1. (0001)-oriented AlN with three-quarters of a monolayer of fluorine atoms, referenced to the topmost aluminum layer, surface Al atom (bonded to 3 N and F; 1.8 Å below the adsorbate-free surface's top heavy atom) beside intact adsorbed HCl, coverage = 1.00/nm2: HSE06 ΔSCF on r2SCAN+rVV10 geometries (remark: its lab check passed, but had no case like this; the slab has an unscreened polarization field; the slab's own field lowers the top's lines by roughly 0.55 eV against the substrate's; its calibration, in a metal, may not carry over; at best metastable, as a reacted form is lower; a bond of the surface opens) binding energy E$_{b}$ of the aluminum 2p3/2 level with respect to the vacuum level of the surface without adsorbates (calibrated to one measured line) 81.20 eV